Calculated properties

## single-layer MoSSe (S side down) contacted by Au(100)
r²SCAN+rVV10 results
unrelaxed work of separation W_sep: 0.753 J/m²
interlayer distance: 2.634 angstrom
contact work function: 5.184 eV
sheet-induced vacuum level shift: -0.959 eV

## single-layer ZrS2 contacted by PdBi2
r²SCAN+rVV10 results
unrelaxed work of separation W_sep: 0.441 J/m²
interlayer distance: 3.171 angstrom
contact work function: 3.810 eV
sheet-induced vacuum level shift: 1.459 eV

## monolayer ZrSe3 on Ru(0001)
r²SCAN+rVV10 results
remark: the sheet didn't stay whole
unrelaxed work of separation W_sep: 2.195 J/m²
interlayer distance: 2.25 angstrom
contact work function: 5.111 eV
sheet-induced vacuum level shift: -0.221 eV

## single-layer MoSe2 contacted by Os(10-10)
r²SCAN+rVV10 results
unrelaxed work of separation W_sep: 1.444 J/m²
interlayer distance: 2.353 angstrom
contact work function: 5.169 eV
sheet-induced vacuum level shift: -0.586 eV

## single-layer WS2 contacted by Ta(110)
r²SCAN+rVV10 results
unrelaxed work of separation W_sep: 1.647 J/m²
interlayer distance: 2.408 angstrom
contact work function: 4.923 eV
sheet-induced vacuum level shift: -0.289 eV

## single-layer Bi2Se3 contacted by Cu3Au(111)
r²SCAN+rVV10 results
unrelaxed work of separation W_sep: 0.983 J/m²
interlayer distance: 2.293 angstrom
contact work function: 4.772 eV
sheet-induced vacuum level shift: -0.132 eV

## single-layer MoSi2N4 contacted by ZrC(100)
r²SCAN+rVV10 results
unrelaxed work of separation W_sep: 0.400 J/m²
interlayer distance: 3.334 angstrom
contact work function: 3.999 eV
sheet-induced vacuum level shift: -0.351 eV

## monolayer GaTe on Cu(111)
r²SCAN+rVV10 results
unrelaxed work of separation W_sep: 0.805 J/m²
interlayer distance: 2.518 angstrom
contact work function: 5.039 eV
sheet-induced vacuum level shift: -1.007 eV

## monolayer Sb2Te3 on NbS2
r²SCAN+rVV10 results
unrelaxed work of separation W_sep: 0.348 J/m²
interlayer distance: 3.207 angstrom
contact work function: 6.287 eV
sheet-induced vacuum level shift: -1.263 eV

## monolayer HfSe2 on W(100)
r²SCAN+rVV10 results
unrelaxed work of separation W_sep: 1.905 J/m²
interlayer distance: 2.378 angstrom
contact work function: 4.219 eV
sheet-induced vacuum level shift: 0.586 eV

## single-layer SnSe2 contacted by TaN(110)
r²SCAN+rVV10 results
remark: the sheet didn't stay whole
unrelaxed work of separation W_sep: 5.972 J/m²
interlayer distance: 2.213 angstrom
contact work function: 4.420 eV
sheet-induced vacuum level shift: 0.718 eV

## single-layer PbI2 contacted by VS2
r²SCAN+rVV10 results
unrelaxed work of separation W_sep: 0.211 J/m²
interlayer distance: 3.489 angstrom
contact work function: 5.640 eV
sheet-induced vacuum level shift: -0.185 eV